First-principles data

Within r2SCAN, HfV2N3 [P-3m1] is found to have a volume per atom of 10 Å³ per atom.
CuAl3 [Cmmm] was studied in LDA, where its volume per atom equals 14 Å³ per atom.